Computed values

Compound; Space group; Case; Method; Remark; Density of states within about 0.4 eV of the Fermi level [states/eV per atom]
LaYTe6; -; neutral V_Te (next to 4 Te and 2 Y) in a sheet, 32 atoms per supercell; AM05; -; 0.251
orthorhombic PtGe2; Pnnm; -; revPBE; -; 0.359
Nb3WTe6S2; -; sheet; r2SCAN+rVV10; -; 0.481
trigonal TiMoS2Te2; P3m1; Cl_S (next to 3 Mo), 1 out of 8; rev-vdW-DF2; -; 0.639
orthorhombic SrHg2Si2; Imm2; Al_Si (5-fold site), with 25% aluminum and -1.2% equibiaxial strain parallel to (001) in the ordered crystal's frame; r2SCAN; -; 0.291
tetragonal SrCu2As2; I4/mmm; -; PBEsol; -; 0.362
tetragonal LaRhSi3; I4mm; Sb_Si (5-fold site), 1 out of 15; r2SCAN; doubtful: the average over energy may be far from the value at the Fermi level itself, and can even change the other way; 0.322
orthorhombic WVC2; Pmm2; -; AM05; -; 0.638